First-principles data

r2SCAN+rVV10 run on Sb adatom on suspended single-layer 1H-MoS₂ with a single Nb_Mo substitution, at the energy maximum along the penetration reaction coordinate finished: shortest Sb–Nb distance d_min = 2.70 Å, deformation energy of the sheet = 8.20 eV